Calculated properties

- zinc-blende InP (space group F-43m), (110) surface, 16.9 Å film: PBE0@PBE computed energy band gap 2.13 eV [expt.: bulk InP (sphalerite, F-43m): band gap 1.35 eV (at Γ)]
- Sn₃S₂Se₄ (space group Cm, no. 8), nanosheet, 1L: optB86b-vdW (remark: doubtful) CBM depth below vacuum 5.28 eV
- BN (space group Cmc2₁, no. 36), neutral nitrogen vacancy, -3% biaxial (101̄0) strain, 32-atom supercell, N-rich conditions: DFT (PBEsol) formation energy E_f 7.63 eV
- VCo₄Ni₃Si₄ (space group Pm, no. 6), copper dopant on a cobalt site (site 4 of 4), 25% Cu-doped: PW91 electronic DOS in a window of about ±0.4 eV centered on the Fermi energy 0.746 states/eV per atom, spin polarisation of the electronic states near the Fermi level -1.73 %, net spin magnetisation per cell 0.954 Bohr magnetons, largest local magnetic moment (spin contribution) 0.321 Bohr magnetons
- ordered Ta₀.₅Nb₀.₅N (space group Pmma, no. 51), zirconium dopant on a niobium site, 1-in-8 replacement: PET-OMAD-S (machine-learned potential) ΔE_sub -1.20 eV
- Pd3P (space group Pnma), S substituting for P, 1 in 8: DFT (PBEsol) electronic DOS in a window of about ±0.4 eV centered on the Fermi energy 0.391 states/eV per atom
- GaAl₂NP₂(100) surface (space group I4̄m2, no. 119), thickness t = 3.7 Å: DFT (PBE) mean nearest-neighbour distance 2.076 angstrom, film thickness measured between the outermost atomic centers 4.077 angstrom, shortest interatomic contact 1.817 angstrom
- ordered Ta₀.₂₅Nb₀.₇₅N(112̄0) surface (space group P6̄m2, no. 187), thickness t = 7.4 Å: DFT (PBEsol) surface formation energy 2.92 J/m^2
- LiOH, sheet: WC CBM depth below vacuum 0.41 eV
- In₃P₂Sb(010) surface (space group Imm2, no. 44), thickness t = 12.9 Å: DFT (r2SCAN) VBM depth below vacuum 4.78 eV
- HfZr₂N₄ (space group Imma, no. 74): DFT (PBEsol) (remark: doubtful) heat of formation -1.71 eV/atom
- MoW₂S₆, neutral sulfur-on-molybdenum antisite in a sheet, 36 atoms per supercell: PBE+rVV10L computed widest gap in the density of states around E_F 0.555 eV, computed E_LUMO − E_HOMO 0.555 eV